Formula & System & Functional & Remark & Result \\
\hline
InGaZnO4 in the amorphous phase & O atom (bonded to 2 Ga and 2 Zn; to 1 In, 1 Ga and 2 Zn without the defect; 2.13 Å from the defect) at an O vacancy (charge +2; the missing O was bonded to 2 Ga and 1 Zn; nearest metals Zn at 1.6 Å, Ga at 2.3 Å, Ga at 2.3 Å, Ga at 2.6 Å and Ga at 3.2 Å) & r2SCAN meta-GGA & such values missed their lab check; a learned potential made the glass; the sign means little, as η is near 1 & quadrupole coupling C_Q of ¹⁷O -2.57 MHz; field-gradient asymmetry η 0.93 \\
amorphous In-Ga-Zn oxide (In:Ga:Zn = 10:1:1) & O atom (bonded to 4 In; 3.99 Å from the defect) at interstitial H (charge -1; as H on metal; nearest metals In at 1.9 Å, In at 2.3 Å, In at 2.9 Å, Ga at 3.1 Å and Ga at 3.4 Å) & LAK on r2SCAN geometries & such values missed their lab check; a learned potential made the glass; usually not the lowest form at this charge & quadrupole coupling C_Q of ¹⁷O 1.26 MHz \\
amorphous indium-zinc oxide (1:2 In:Zn) & O atom (bonded to 2 In and 2 Zn; 3.49 Å from the defect) at interstitial H (charge -1; as H on metal; nearest metals Zn at 1.6 Å, Zn at 1.8 Å, Zn at 2.3 Å, Zn at 3.1 Å and In at 3.3 Å) & LAK on r2SCAN geometries & such values missed their lab check; a learned potential made the glass; usually not the lowest form at this charge; includes a lasting rearrangement of the glass & quadrupole coupling C_Q of ¹⁷O -2.25 MHz \\
amorphous In-Ga-Zn oxide (In:Ga:Zn = 3:1:2) & O atom (bonded to 1 In, 1 Ga and 1 Zn; 3.56 Å from the defect) at interstitial H (charge +1; as a hydroxyl; nearest metals Zn at 2.3 Å, Ga at 2.4 Å, Zn at 2.7 Å, In at 2.8 Å and Ga at 2.9 Å) & HSE06 on r2SCAN geometries & such values missed their lab check; a learned potential made the glass & quadrupole coupling C_Q of ¹⁷O -4.63 MHz \\
amorphous In-Zn oxide (In:Zn = 1:1) & O atom (bonded to 4 In; 3.21 Å from the defect) at interstitial H (charge -1; as a hydroxyl; nearest metals In at 2.6 Å, In at 2.6 Å, Zn at 2.7 Å, In at 2.7 Å and Zn at 2.7 Å) & HSE06 on r2SCAN geometries & such values missed their lab check; a learned potential made the glass; the structure isn't a minimum in HSE06; it may ionize in a larger cell; metals trap two of the electrons, and in HSE06 such forms are almost never as stable as charge +1; includes a lasting rearrangement of the glass & quadrupole coupling C_Q of ¹⁷O -1.85 MHz \\
a-In–Ga–Zn–O with cation ratio In:Ga:Zn = 5:1:3 & O atom (bonded to 4 In at 2.18 to 2.33 Å), pristine, quenched model 4 & HSE06 on r2SCAN geometries & such values missed their lab check; a learned potential made the glass & quadrupole coupling C_Q of ¹⁷O 2.30 MHz \\
amorphous indium-gallium oxide (1:1 In:Ga) & O atom (bonded to 1 In and 2 Ga; 2.57 Å from the defect) at interstitial H (charge -1; as a hydroxyl; nearest metals Ga at 2.4 Å, Ga at 2.5 Å, Ga at 2.5 Å, Ga at 2.8 Å and In at 2.9 Å) & LAK on r2SCAN geometries & such values missed their lab check; a learned potential made the glass; it may ionize in a larger cell; metals trap two of the electrons, and in HSE06 such forms are almost never as stable as charge +1; includes a lasting rearrangement of the glass & quadrupole coupling C_Q of ¹⁷O -2.98 MHz \\
a-In–Ga–Zn–O with cation ratio In:Ga:Zn = 5:1:6 & O atom (bonded to 3 In and 1 Zn; 3.46 Å from the defect) at an O vacancy holding two H (charge +2; as one H on metal and a hydroxyl; the missing O was bonded to 1 In, 1 Ga and 1 Zn; nearest metals Zn at 1.7 Å, Ga at 2.0 Å, In at 2.8 Å, Zn at 3.3 Å and Zn at 3.3 Å) & r2SCAN meta-GGA & such values missed their lab check; a learned potential made the glass; the sign means little, as η is near 1 & quadrupole coupling C_Q of ¹⁷O 1.96 MHz; field-gradient asymmetry η 0.95 \\
amorphous In-Ga-Zn oxide (In:Ga:Zn = 1:1:2) & O atom (bonded to 2 Ga and 1 Zn at 1.86 to 2.01 Å), defect-free, quenched sample 3 & HSE06 on r2SCAN geometries & such values missed their lab check; a learned potential made the glass & quadrupole coupling C_Q of ¹⁷O 4.85 MHz \\
amorphous gallium-zinc oxide (1:2 Ga:Zn) & O atom (bonded to 3 Zn at 1.81 to 1.89 Å), pristine, quenched model 1 & r2SCAN meta-GGA & such values missed their lab check; a learned potential made the glass & quadrupole coupling C_Q of ¹⁷O 2.85 MHz; field-gradient asymmetry η 0.25 \\
amorphous indium-gallium oxide (2:1 In:Ga) & O atom (bonded to 3 In and 1 Ga at 1.90 to 2.43 Å), pristine, quenched model 1 & HSE06 on r2SCAN geometries & such values missed their lab check; a learned potential made the glass & quadrupole coupling C_Q of ¹⁷O -3.19 MHz \\
a-In–Ga–Zn–O with cation ratio In:Ga:Zn = 2:1:2 & O atom (bonded to 2 In and 1 Zn; 3.45 Å from the defect) at interstitial H (charge +1; as a hydroxyl; nearest metals In at 2.5 Å, Ga at 2.7 Å, In at 2.7 Å, In at 2.9 Å and Ga at 2.9 Å) & HSE06 on r2SCAN geometries & such values missed their lab check; a learned potential made the glass & quadrupole coupling C_Q of ¹⁷O -5.06 MHz \\
a-In–Ga–Zn–O with cation ratio In:Ga:Zn = 1:3:2 & O atom (bonded to 1 In, 1 Ga and 1 Zn; 2.95 Å from the defect) (the lower in coupling of 2 such) at an O vacancy holding one H (charge +1; as H on metal; the missing O was bonded to 2 In, 1 Ga and 1 Zn; nearest metals Ga at 1.7 Å, In at 2.1 Å, In at 2.6 Å, Zn at 2.6 Å and Ga at 3.7 Å) & LAK on r2SCAN geometries & such values missed their lab check; a learned potential made the glass & quadrupole coupling C_Q of ¹⁷O 4.57 MHz \\
a-In–Ga–Zn–O with cation ratio In:Ga:Zn = 3:1:1 & O atom (bonded to 2 In and 1 Ga; 3.82 Å from the defect) at an O vacancy holding one H (charge -1; as H on metal; the missing O was bonded to 2 In and 1 Zn; nearest metals In at 1.6 Å, In at 2.1 Å, In at 2.2 Å, Zn at 2.6 Å and Zn at 3.1 Å) & r2SCAN meta-GGA & such values missed their lab check; a learned potential made the glass; it may ionize in a larger cell; metals trap two of the electrons, and in HSE06 such forms are almost never as stable as charge +1 & quadrupole coupling C_Q of ¹⁷O 5.43 MHz; field-gradient asymmetry η 0.59 \\
Ga2O3 in the amorphous phase & O atom (bonded to 3 Ga; 3.64 Å from the defect) at interstitial H (charge -1; as a hydroxyl; nearest metals Ga at 2.4 Å, Ga at 2.7 Å, Ga at 2.8 Å, Ga at 2.9 Å and Ga at 3.1 Å) & HSE06 on r2SCAN geometries & such values missed their lab check; a learned potential made the glass; metals trap two of the electrons, and in HSE06 such forms are almost never as stable as charge +1 & quadrupole coupling C_Q of ¹⁷O 6.43 MHz \\
a-In–Ga–Zn–O with cation ratio In:Ga:Zn = 2:3:1 & O atom (bonded to 3 Ga at 1.86 to 1.91 Å), pristine, quenched model 1 & r2SCAN with semicore states & such values missed their lab check; a learned potential made the glass & quadrupole coupling C_Q of ¹⁷O 5.10 MHz \\